A neutral O vacancy in CaIrO3 [Pnma] (site 4c at 0.46 0.25 0.61, O-rich) was studied in r2SCAN meta-GGA, where its E_form equals 3.67 eV.
Within r2SCAN meta-GGA, the (100) surface plane of cubic hafnium silicide (Hf₃Si) [Pm3̄m] (top layer 2 Hf, then HfSi) is found to have an E_vac − E_F of 4.52 eV.
Within r²SCAN+rVV10 with HSE06 band edges, N on Te's site in TiGeTe6 [C2/m] (site 4i at 0.37 0 0.54) is found to have a trap level E_t − E_v (0/-1) of 0.01 eV and a trap depth E_c − E_t (0/-1) of 0.55 eV.
Within r2SCAN meta-GGA, the (110) surface of Cu2TeS3 [Cc] (ending in Te over S and Cu) is found to have an E_vac − E_F of 5.13 eV.
Within HSE06 hybrid DFT, a pair made of a Si-on-Sc substitution and a Mg-on-Sc substitution in bixbyite Sc₂O₃ is found to have a complex binding energy for Fermi energy at mid-gap (isolated defects minus complex) of 0.27 eV, a complex binding energy for Fermi energy at the conduction band edge (isolated defects minus complex) of -0.07 eV and a complex binding energy for neutral pair from neutral constituents (isolated defects minus complex) of 4.92 eV.
Electron self-trapping in orthorhombic ordered Cd₀.₅Zn₀.₅S [Pna2₁] was studied in r2SCAN meta-GGA (remark: no self-trapped carrier was found), where its energy gain upon self-trapping equals 0.00 eV.
the rhombohedral LaFeO₃ (112̄0) surface (top layer 2 O, then O, from the bulk band edges) was studied in HSE06 hybrid DFT, where its electron affinity (EA) equals 2.80 eV.
Within r²SCAN+rVV10, the (10-11) surface of BiInTe2 [R-3m] (ending in half a plane of In over Te) is found to have a surface energy σ of 0.44 J m-2.
Within HSE06 hybrid DFT, the (100) surface plane of monoclinic calcium yttrium gold telluride (CaYAuTe₃) [P2₁/m] (top layer Te, then Au, from the bulk band edges) is found to have an electron affinity (EA) of 4.96 eV.
A N-on-O substitution in double perovskite Ca₂MgWO₆ (site multiplicity 4, Wyckoff letter e, coordinates 0.26 0.72 0.45) was studied in r²SCAN with HSE06 band edges (remark: further charges may be stable), where its number of unpaired spins in charge state +3 equals 0.00, its number of unpaired spins in charge state +2 equals 1, its number of unpaired spins in charge state 0 equals 1 and its number of unpaired spins in charge state -1 equals 0.00.
A F-site vacancy in monoclinic B3 Ca5 F1 O9 [Cm] (defect formation energy minimized over growth conditions) was studied in r²SCAN with HSE06 band edges, where its formation energy in the +1 charge state with the Fermi level at the valence band maximum equals -2.02 eV, its formation energy in the 0 charge state with the Fermi level at the valence band maximum equals 1.43 eV and its formation energy in the -1 charge state with the Fermi level at the valence band maximum equals 6.55 eV.
Within HSE06 hybrid DFT, a F-on-S substitution in tetragonal neodymium sulfide (Nd₁₀S₁₉) [P4₂/n] (at (x, y, z) = (0.05, 0.15, 0.56), Wyckoff 8g) (remark: 4f levels left out) is found to have a trap level E_t − E_v (+1/0) of 1.17 eV and a trap depth E_c − E_t (+1/0) of 0.02 eV.
The (021) surface of Ba4In2O7 [Cmcm] (ending in half a plane of In over Ba, from the bulk band edges) was studied in r²SCAN+rVV10, where its IP equals 3.35 eV.
Within r2SCAN meta-GGA, the (111) surface plane of cubic cobalt gallium boride (Co₂₁Ga₂B₆) [Fm3̄m] (top layer Co, then 7 Co) is found to have an E_vac − E_F of 4.94 eV.
Within HSE06 hybrid DFT, a Mg-on-Cu substitution in monoclinic Cu2 Hg1 Se2 Si1 Te2 [C2] is found to have a trap level E_t − E_v (+1/0) of 0.84 eV and a trap depth E_c − E_t (+1/0) of 0.00 eV.
Within r2SCAN meta-GGA, the cubic VFeSb (110) surface (top layer VFeSb, then VFeSb) is found to have an E_vac − E_F of 4.51 eV.